Calculated properties

Calculations on O$_2$* splitting into 2 O* on Ru(0001) precovered with 1.3 hfac per nm² (1.59 nm² cell, hfac: hexafluoroacetylacetonate) with r2SCAN+rVV10//rev-vdW-DF2 (remark: the same calculation in rev-vdW-DF2 missed its lab check on clean surfaces' barriers; an adsorbed state may be short-lived; it may split as it lands; no saddle was found on the path) yield a forward barrier on the proposed reaction coordinate, measured from the adsorbed reactant of 0.00 eV.
With HSE06, we obtain for B on N's site in BN (F-43m) (charge -1, spin 1/2, about C3v symmetry, nucleus: N with 4 B at 1.55 to 1.57 Å, 2.64 Å from the atom with the most spin, mean of 3 alike) an isotropic part of the nitrogen-14 hyperfine tensor of 4.95 MHz, a nitrogen-14 anisotropic hyperfine parameter (A∥ − a)/2 of 1.81 MHz, a quadrupolar coupling constant C$_Q$ for nitrogen-14 of 0.27 MHz, an electric field gradient asymmetry parameter of 0.36, an integrated spin magnetization in the atom's Voronoi volume of 0.025 electrons and an integrated s spin density inside the atomic PAW sphere of 0.002 electrons.